DFT (r2SCAN) gives usovite (Ba2CaMgAl2F14) a hole mass (along b) of 5.5 m_e and a hole mass (along a) of 10 m_e. DFT (r2SCAN) gives Sr4Ti5Si4O22 (C2/m) a hole mass (along b) of 2.5 m_e and a hole mass (at 4° from a) of 27 m_e.